Calculations on a surface Si atom (bonded to H and 2 Si, and to O of the adsorbate; level with the adsorbate-free surface's top heavy atom) beside reacted AlMe2(OiPr) (inserted into a surface Si-Si bond) on Si(100)-(2×1), with one H on each dimer atom (coverage 0.85 per nm²) with HSE06 ΔSCF on r²SCAN+rVV10 geometries (remark: its lab check passed, but had no case like this; other products may be lower) yield a Si 2p3/2 core-electron binding energy (CEBE) from the adsorbate-free substrate's vacuum level on a scale anchored to one measured line of 105.36 eV and a Si 2p3/2 chemical shift referenced to the substrate's own Si 2p3/2 line of 1.45 eV.
Calculations on a Si atom (in C5H15N2Si; bonded to 2 N and C, and to O of the surface) of the adsorbed product of the step O-H* + SiMe2(NMe2)2 → O-SiMe(NMe2)2* + CH4 on α-cristobalite SiO2 (101) with silanol number α_OH = 4.9 nm⁻² (single silanols) (0.61 nm⁻² coverage) with r²SCAN ΔSCF on r²SCAN+rVV10 geometries (remark: its lab check passed, but had no case like this; the product may have lower forms) yield a Si 2p3/2 core-electron binding energy (CEBE) from the adsorbate-free substrate's vacuum level on a scale anchored to one measured line of 107.01 eV, a Si 2p3/2 chemical shift referenced to the substrate's own Si 2p3/2 line of -1.63 eV, a ΔBE_initial(Si 2p3/2) vs. substrate peak of -1.30 eV and a Si 2p3/2 core-level shift from the substrate line (final-state part only) of -0.33 eV.